Simulation summary

* palladium trifluoride [R-3c]: DFT-HSE06 computed band gap in one spin channel 3.22 eV